Simulation summary

chalcopyrite CuAlSe2 [I-42d], electrons | PBEsol on HSE06 bands | 300 K drift mobility: 1200 cm²/(V s) | μw (300 K): 80 cm²/(V s) | diffusion constant at 300 K: 31 cm²/s | τm(300 K): 120 fs | acoustic phonon contribution to resistivity (to the nearest 5%): 5 | conductivity effective mass at 300 K: 0.17 mₑ
cubic BAs [F-43m], holes in the valence band | PBEsol on HSE06 bands + SOC | 300 K drift mobility: 2400 cm²/(V s) | μw (300 K): 990 cm²/(V s) | diffusion constant at 300 K: 62 cm²/s | τm(300 K): 480 fs | acoustic phonon contribution to resistivity (to the nearest 5%): 50 | conductivity effective mass at 300 K: 0.35 mₑ
1T-PtS2, electron carriers | PBEsol on HSE06 bands + SOC (remark: The power factor isn't converged with the carriers' mesh of wavevectors) | 300 K drift mobility: 510 cm²/(V s) | μw (300 K): 840 cm²/(V s) | diffusion constant at 300 K: 13 cm²/s | τm(300 K): 120 fs | acoustic phonon contribution to resistivity (to the nearest 5%): 40 | conductivity effective mass at 300 K: 0.41 mₑ
chalcopyrite AgAlS2, electron carriers | PBEsol on HSE06 bands | drift mobility along the a axis at 300 K: 320 cm²/(V s) | 300 K charge-carrier drift mobility parallel to the c-axis: 340 cm²/(V s)
wurtzite MgSe [P63mc], holes in the valence band | PBEsol on HSE06 bands + SOC (remark: The power factor isn't converged with the carriers' mesh of wavevectors) | 300 K drift mobility: 18 cm²/(V s) | μw (300 K): 29 cm²/(V s) | diffusion constant at 300 K: 0.47 cm²/s | τm(300 K): 14 fs | acoustic phonon contribution to resistivity (to the nearest 5%): 15 | conductivity effective mass at 300 K: 1.3 mₑ
orthorhombic Sb2S3, holes in the valence band | PBEsol on HSE06 bands + SOC | 300 K drift mobility: 43 cm²/(V s) | μw (300 K): 23 cm²/(V s) | diffusion constant at 300 K: 1.1 cm²/s | τm(300 K): 19 fs | acoustic phonon contribution to resistivity (to the nearest 5%): 5 | conductivity effective mass at 300 K: 0.76 mₑ
orthorhombic Sb2Se3, holes in the valence band | PBEsol on HSE06 bands + SOC | 300 K drift mobility: 15 cm²/(V s) | μw (300 K): 62 cm²/(V s) | diffusion constant at 300 K: 0.39 cm²/s | τm(300 K): 7.9 fs | acoustic phonon contribution to resistivity (to the nearest 5%): 5 | conductivity effective mass at 300 K: 0.93 mₑ
ordered ZnTe0.25Se0.75 [P-43m], electron carriers | PBEsol on HSE06 bands | 300 K drift mobility: 790 cm²/(V s) | μw (300 K): 43 cm²/(V s) | diffusion constant at 300 K: 20 cm²/s | τm(300 K): 69 fs | acoustic phonon contribution to resistivity (to the nearest 5%): 0.00 | conductivity effective mass at 300 K: 0.15 mₑ
CdAs2 [I4122], holes in the valence band | PBEsol on HSE06 bands + SOC (remark: Along at least one direction, the mobility isn't converged; The power factor isn't converged with the carriers' mesh of wavevectors) | 300 K drift mobility: 150 cm²/(V s) | μw (300 K): 56 cm²/(V s) | diffusion constant at 300 K: 3.9 cm²/s | τm(300 K): 47 fs | conductivity effective mass at 300 K: 0.56 mₑ | total density-of-states effective mass at 300 K: 0.52 mₑ
Ga4As3P [P-43m], holes | PBEsol on HSE06 bands + SOC | 300 K drift mobility: 410 cm²/(V s) | μw (300 K): 200 cm²/(V s) | diffusion constant at 300 K: 11 cm²/s | τm(300 K): 94 fs | acoustic phonon contribution to resistivity (to the nearest 5%): 25 | conductivity effective mass at 300 K: 0.41 mₑ
Al4CO4 [Cmc21], electron carriers | PBEsol on HSE06 bands | 300 K drift mobility: 230 cm²/(V s) | μw (300 K): 57 cm²/(V s) | diffusion constant at 300 K: 5.9 cm²/s | τm(300 K): 53 fs | acoustic phonon contribution to resistivity (to the nearest 5%): 10 | conductivity effective mass at 300 K: 0.40 mₑ
ferroelectric LiNbO3, holes in the valence band | PBEsol on HSE06 bands + SOC (remark: The power factor isn't converged with the carriers' mesh of wavevectors; At their thermal speed the carriers would travel less than 0.5 nm between collisions, so transport in bands, which the calculation assumes, doesn't hold) | drift mobility along the a axis at 300 K: 4.9 cm²/(V s) | 300 K charge-carrier drift mobility parallel to the c-axis: 2.2 cm²/(V s)
rhombohedral YOF [R-3m], electrons | PBEsol on HSE06 bands (remark: Along at least one direction, the mobility isn't converged; The power factor isn't converged with the carriers' mesh of wavevectors) | drift mobility along the a axis at 300 K: 14 cm²/(V s) | 300 K charge-carrier drift mobility parallel to the c-axis: 0.058 cm²/(V s)
CuPN2 [I-42d], holes | PBEsol on HSE06 bands + SOC (remark: The mobility isn't shown to be converged with the carriers' mesh of wavevectors) | 300 K drift mobility: 13 cm²/(V s) | μw (300 K): 200 cm²/(V s) | diffusion constant at 300 K: 0.34 cm²/s | τm(300 K): 21 fs | conductivity effective mass at 300 K: 2.8 mₑ | total density-of-states effective mass at 300 K: 6.3 mₑ
chalcopyrite AgGaS2 [I-42d], electrons | PBEsol on HSE06 bands | 300 K drift mobility: 500 cm²/(V s) | μw (300 K): 42 cm²/(V s) | diffusion constant at 300 K: 13 cm²/s | τm(300 K): 58 fs | acoustic phonon contribution to resistivity (to the nearest 5%): 5 | conductivity effective mass at 300 K: 0.20 mₑ
stannite Cu2ZnGeS4, holes in the valence band | PBEsol on HSE06 bands + SOC | 300 K drift mobility: 88 cm²/(V s) | μw (300 K): 110 cm²/(V s) | diffusion constant at 300 K: 2.3 cm²/s | τm(300 K): 43 fs | acoustic phonon contribution to resistivity (to the nearest 5%): 5 | conductivity effective mass at 300 K: 0.87 mₑ